Calculated properties

Crystal	Theory	Remark	log10 of the hole concentration in cm⁻³	Acceptor binding energy [eV]	Base-10 logarithm of the compensating charge per cubic centimeter	μ − μ_sat [eV]
aluminum-doped 4H-SiC with a doping concentration of 10^18.3 cm⁻³, grown at 2200 °C, an anion share of 1 and a hydrogen pressure of 10^−1 bar	r2SCAN	hydrogen from H2 or its compound with the anion, whichever gives it the lower chemical potential	17.67	0.160	13.88	-1.84